Simulation summary

Within PET-MAD-S 1.6+D3(BJ) (machine-learned potential), Na$_8$SF$_6$ (R$\bar{3}$) is found to have a second-order elastic constant C$_{11}$ of 60.09 GPa, a second-order elastic constant C$_{12}$ of 38.78 GPa, a second-order elastic constant C$_{13}$ of 20.25 GPa, a second-order elastic constant C$_{33}$ of 47.05 GPa and a second-order elastic constant C$_{44}$ of 7.02 GPa.

Within MVS, PdAu2Zn2 (R-3m) is found to have a density of states within about 0.2 eV of the Fermi energy of 0.222 states/eV per atom.